Simulation summary

formula	case	method	remark	result
Si–O bond cleavage in SiF$_{3}$-OSiH$_{3}$ (a cluster model of SiO$_{2}$) by H$_{2}$F$_{3}$⁻ in aqueous solution	3 added explicit waters, c(etchant) = 1 mol/L, along the associative path	PBE0-D3(BJ)/SMD//B3LYP-D4	this method missed its lab check	complexation free energy at 25 °C (reactant complex minus separated reactants) 29.3 kJ/mol; ΔG‡(TS1) vs. separated reactants (Si–F formation, 25 °C) 33.6 kJ/mol; free energy of intermediate 1 (adduct) at 25 °C with respect to the separated reactants -17.4 kJ/mol; ΔG(TS2) vs. separated reactants (Si–F formation, 3 H transfers, 25 °C) 13.6 kJ/mol; relative Gibbs energy of the adduct INT2 (25 °C, separated reactants as zero) -19.2 kJ/mol; Int3 adduct free energy vs. free reactants (25 °C) -20.9 kJ/mol
Si-O bond breaking by F⁻(aq) in SiO$_{2}$ modeled as a Si(OH)F$_{2}$-OSi(OH)$_{3}$ cluster	3 added explicit waters, c(etchant) = 1 mol/L, along the associative path	ωB97M-V/SMD//B3LYP-D4	this method missed its lab check	complexation free energy at 25 °C (reactant complex minus separated reactants) -10.3 kJ/mol; ΔG‡(TS1) vs. separated reactants (Si–F formation, 25 °C) 6.1 kJ/mol; free energy of intermediate 1 (adduct) at 25 °C with respect to the separated reactants -29.2 kJ/mol; Gibbs energy of the Si–O bond-forming transition state (TS2) at 25 °C measured from the reactants at infinite separation 8.8 kJ/mol; relative Gibbs energy of the adduct INT2 (25 °C, separated reactants as zero) 2.8 kJ/mol; ΔG‡(TS3) relative to separated reactants (Si–O scission + 3 H transfers, 25 °C) 42.2 kJ/mol